The point defect N(C) in ZrHfC [P3m1] (site fraction 1/9) was studied in r2SCAN+D3(BJ)-ATM, where its density of electronic states g(E) within roughly 0.4 eV on either side of the Fermi level equals 0.696 states/eV per atom.
The point defect Li(Ag) in Ag3Sr7 [P63mc] (Li doping level: 8.33%) was studied in HSE12s, where its density of electronic states g(E) within roughly 0.4 eV on either side of the Fermi level equals 0.781 states/eV per atom.
MoTi3Si4 [Cmc21] was studied in mBEEF, where its density of electronic states g(E) within roughly 0.4 eV on either side of the Fermi level equals 0.561 states/eV per atom.
Within r2SCAN+D3(BJ)-ATM, the point defect Ce(Ti) in epsilon-Ti2N [P42/mnm] (Ce doping level: 6.25%) is found to have a density of electronic states g(E) within roughly 0.4 eV on either side of the Fermi level of 0.620 states/eV per atom.
Within HSE06, the neutral point defect Cr(Co) in CoCr3Nb2 [R-3m] (24-atom supercell) is found to have a density of electronic states g(E) within roughly 0.4 eV on either side of the Fermi level of 0.792 states/eV per atom.
Ni5Ir3Si8 [Cm] was studied in HISS, where its density of electronic states g(E) within roughly 0.4 eV on either side of the Fermi level equals 0.127 states/eV per atom.
Within PBEsol, the neutral point defect V(Pt) (next to 2 Hf, 8 Pt and 2 Sc) in Pt6HfSc [P4/mmm] (32-atom supercell) is found to have a density of electronic states g(E) within roughly 0.4 eV on either side of the Fermi level of 0.405 states/eV per atom.
Within r2SCAN, the point defect Zn(Ga) in AlGaPd [I4mm] (site fraction 1/9) is found to have a density of electronic states g(E) within roughly 0.4 eV on either side of the Fermi level of 0.228 states/eV per atom.